Calculated properties

* low-density a-InGaZnO4 model with ρ = 5.53 g·cm⁻³, O atom (bonded to 1 In, 2 Ga and 1 Zn at 1.92 to 2.28 Å), defect-free, quenched sample 2: r2SCAN (remark: such values missed their lab check; a learned potential made the glass) ¹⁷O QCC (C_Q) 2.05 MHz, electric field gradient asymmetry parameter 0.72